Calculated properties

| Compound | Symmetry | Functional | Formation enthalpy [eV/atom] | expt. |
|---|---|---|---|---|
| RbScTe2 | R-3m | PBE | -1.24 | - |
| InF | Fm-3m | PBE | -1.52 | - |
| ScRh2Sb | I4/mmm | r²SCAN | -0.86 | - |
| stannite Cu2HgGeS4 | I-42m | PBE | -0.30 | - |
| rhombohedral Cr2S3 | - | r²SCAN+rVV10 | -1.06 | Cr2S3 (phase not stated): formation enthalpy -432.3 kJ/mol (298.15 K) |
| EuPdAg4 | R3m | r²SCAN | -0.27 | - |
| Ca2CdTeO6 | P21/c | r²SCAN | -2.19 | - |
| Ba4Mn3SnO12 | R-3m | r²SCAN+U | -2.54 | - |